DFT results

Zn diffusion along the coincidence-site-lattice interface between Cu(111) and β-Si3N4(0001) (near-coincidence 9:1 cell, rotated through 0°, Si3N4 layer under -0.3% and -0.3% in-plane strain) was studied in DFT (PBEsol) (remark: the same calculation in r2SCAN missed its lab check; an idealized interface), where its activation enthalpy of diffusion in the [-101] direction, including any defect formation enthalpy equals 1.79 eV and its activation enthalpy of diffusion in the [1-21] direction, including any defect formation enthalpy equals 1.79 eV.

diffusion of Mn along the (11-22)[1-100] symmetric tilt GB in hcp Ru was studied in DFT (PBEsol) (remark: the same calculation in r2SCAN missed its lab check), where its activation enthalpy of diffusion in the [1-100] direction, including any defect formation enthalpy equals 4.34 eV, its activation enthalpy of diffusion in the [11-2-3] direction, including any defect formation enthalpy equals 3.65 eV, its change in diffusion activation energy from bulk to boundary (direction of lowest activation energy) equals -1.61 eV and its ΔQ + E_seg for the direction of lowest activation energy, with ΔQ = Qgb − Q_bulk equals -1.59 eV.

C diffusion along the coincidence interface of Rh(111) with two sheets of graphene (13:16 surface unit cell match, twist angle 13.9°, graphene strain -1.6% and -1.6%) was studied in RPBE+D4 (remark: the same calculation in r2SCAN missed its lab check; an idealized interface; its electronic state is unsure; its dispersion energy is unsure), where its activation enthalpy of diffusion in the [-101] direction, including any defect formation enthalpy equals 0.84 eV, its activation enthalpy of diffusion in the [1-21] direction, including any defect formation enthalpy equals 0.84 eV, its change in diffusion activation energy from bulk to boundary (direction of lowest activation energy) equals -0.99 eV and its ΔQ + E_seg for the direction of lowest activation energy, with ΔQ = Qgb − Q_bulk equals -1.34 eV.

in-plane Pt diffusion at the Ir(111)/TiN(111) coincidence interface (Ti-terminated TiN) (near-coincidence 16:13 cell, rotated through 13.9°, TiN layer under 0.8% and 0.8% in-plane strain) was studied in r2SCAN meta-GGA (remark: this method missed its lab check; an idealized interface; metastable, as the host can rebuild around the defect), where its activation enthalpy of diffusion in the [-101] direction, including any defect formation enthalpy equals 3.54 eV, its activation enthalpy of diffusion in the [1-21] direction, including any defect formation enthalpy equals 3.54 eV, its change in diffusion activation energy from bulk to boundary (direction of lowest activation energy) equals -0.62 eV and its ΔQ + E_seg for the direction of lowest activation energy, with ΔQ = Qgb − Q_bulk equals -0.97 eV.

Within r2SCAN meta-GGA, diffusion of phosphorus atoms along the Σ9 coincidence-site-lattice symmetric tilt boundary (221)[1-10] in fcc iridium (remark: this method missed its lab check) is found to have an activation enthalpy of diffusion in the [1-10] direction, including any defect formation enthalpy of 0.83 eV, an activation enthalpy of diffusion in the [11-4] direction, including any defect formation enthalpy of 3.04 eV, a change in diffusion activation energy from bulk to boundary (direction of lowest activation energy) of -1.30 eV and a ΔQ + E_seg for the direction of lowest activation energy, with ΔQ = Qgb − Q_bulk of -3.41 eV.

grain boundary diffusion of Mn along the Σ5 (310)[001] symmetric tilt grain boundary in fcc Rh was studied in r2SCAN meta-GGA (remark: this method missed its lab check), where its activation enthalpy of diffusion in the [001] direction, including any defect formation enthalpy equals 1.39 eV, its activation enthalpy of diffusion in the [1-30] direction, including any defect formation enthalpy equals 1.41 eV, its change in diffusion activation energy from bulk to boundary (direction of lowest activation energy) equals -2.23 eV and its ΔQ + E_seg for the direction of lowest activation energy, with ΔQ = Qgb − Q_bulk equals -2.38 eV.

Within r2SCAN meta-GGA, Mn diffusion along the coincidence interface of Cu(111) with Al-terminated wurtzite AlN(0001) (near-coincidence 13:9 cell, rotated through 13.9°, AlN layer under -2.2% and -2.2% in-plane strain) (remark: this method missed its lab check; an idealized interface) is found to have an activation enthalpy of diffusion in the [-101] direction, including any defect formation enthalpy of 1.91 eV, an activation enthalpy of diffusion in the [1-21] direction, including any defect formation enthalpy of 1.91 eV, a change in diffusion activation energy from bulk to boundary (direction of lowest activation energy) of 0.02 eV and a ΔQ + E_seg for the direction of lowest activation energy, with ΔQ = Qgb − Q_bulk of -0.07 eV.

Within r2SCAN meta-GGA, grain boundary diffusion of Zr along the Σ5 (310)[001] symmetric tilt grain boundary in fcc Cu (remark: this method missed its lab check) is found to have an activation enthalpy of diffusion in the [1-30] direction, including any defect formation enthalpy of 2.28 eV.

Al self-diffusion along the coincidence interface of Al(111) with N-terminated TiN(111) (near-coincidence 13:12 cell, rotated through 16.1°, TiN layer under -1.7% and -1.7% in-plane strain) was studied in DFT (PBEsol) (remark: the same calculation in r2SCAN missed its lab check; an idealized interface; the clean interface may be only metastable), where its activation enthalpy of diffusion in the [-101] direction, including any defect formation enthalpy equals 0.86 eV, its activation enthalpy of diffusion in the [1-21] direction, including any defect formation enthalpy equals 0.86 eV and its change in diffusion activation energy from bulk to boundary (direction of lowest activation energy) equals -0.53 eV.

Within DFT (PBEsol), Ti diffusion along the Σ5 (001) twist grain boundary in fcc Al (remark: the same calculation in r2SCAN missed its lab check; may depend on the cell's width) is found to have an activation enthalpy of diffusion in the [310] direction, including any defect formation enthalpy of 1.74 eV, a change in diffusion activation energy from bulk to boundary (direction of lowest activation energy) of -0.53 eV and a ΔQ + E_seg for the direction of lowest activation energy, with ΔQ = Qgb − Q_bulk of -0.75 eV.

Re diffusion along the bcc Mo Σ3[1-10](112) STGB was studied in RPBE (remark: the same calculation in r2SCAN missed its lab check), where its activation enthalpy of diffusion in the [1-10] direction, including any defect formation enthalpy equals 3.85 eV, its activation enthalpy of diffusion in the [11-1] direction, including any defect formation enthalpy equals 3.68 eV, its change in diffusion activation energy from bulk to boundary (direction of lowest activation energy) equals -0.37 eV and its ΔQ + E_seg for the direction of lowest activation energy, with ΔQ = Qgb − Q_bulk equals -0.51 eV.

Within r2SCAN meta-GGA, lateral Co transport along the coincidence interface of the (111) face of Cu with the Si-terminated (111) face of 3C-SiC (near-coincidence 13:9 cell, rotated through 13.9°, SiC layer under -1.4% and -1.4% in-plane strain) (remark: this method missed its lab check; an idealized interface) is found to have an activation enthalpy of diffusion in the [-101] direction, including any defect formation enthalpy of 2.00 eV, an activation enthalpy of diffusion in the [1-21] direction, including any defect formation enthalpy of 2.00 eV, a change in diffusion activation energy from bulk to boundary (direction of lowest activation energy) of 0.02 eV and a ΔQ + E_seg for the direction of lowest activation energy, with ΔQ = Qgb − Q_bulk of -0.24 eV.